lanthanum platinum zinc germanide (La<sub>3</sub>Pt<sub>2</sub>Zn<sub>2</sub>Ge<sub>4</sub>) (Immm) was studied in DFT-r2SCAN, where its real part of the dielectric function at 633 nm equals 8.8 and its imaginary part of the dielectric function at 633 nm equals 16.

ordered ScSe<sub>0.8</sub>S<sub>0.2</sub> (Immm) was studied in DFT-r2SCAN, where its shear modulus of elasticity equals 47.0 GPa, its Young's modulus equals 120 GPa, its Poisson's ratio ν equals 0.28, its ρ<sub>calc</sub> equals 4.80 g/cm³, its bulk modulus of elasticity equals 90.9 GPa and its Ranganathan–Ostoja-Starzewski anisotropy index equals 1.7.